Simulation summary

[r2SCAN+D3(BJ)] TiPt2S3Se3 in Cm, on the lattice of HfPt2S3Se3 (remark: without LO-TO splitting): highest Γ-point phonon frequency = 384 cm^-1
[HSE06 hybrid DFT] Ba2Ag in P-3m1 (remark: without LO-TO splitting): highest Γ-point phonon frequency = 86 cm^-1
[DFT (PBEsol)] Ti6RuAlC4 in #187 (remark: without LO-TO splitting): highest Γ-point phonon frequency = 675 cm^-1
[r2SCAN meta-GGA] ScGe2TaO6 in Amm2 (remark: without LO-TO splitting): highest Γ-point phonon frequency = 759 cm^-1